Simulation summary

wurtzite AlN (P63mc), Ge on Al's site next to a vacancy of N, charge -3, spin 1/2, about Cs symmetry, nucleus: Al with 4 N at 1.83 to 2.02 Å, 2.77 Å from the atom with the most spin / HSE06 (remark: the isotropic part lacks core polarization) / ²⁷Al isotropic hyperfine coupling constant: -5.38 MHz / ²⁷Al dipolar hyperfine coupling b (A_∥ = a_iso + 2b): 0.14 MHz
α-Al2O3 (R-3c), C on O's site next to Ga on Al's site, charge +1, spin 1/2, about C1 symmetry, nucleus: Al with 6 O at 1.81 to 2.00 Å, 2.93 Å from the atom with the most spin / r2SCAN on HSE06 geometries (remark: this charge is never the stable one; the isotropic part lacks core polarization) / ²⁷Al isotropic hyperfine coupling constant: 14.5 MHz / ²⁷Al dipolar hyperfine coupling b (A_∥ = a_iso + 2b): 1.68 MHz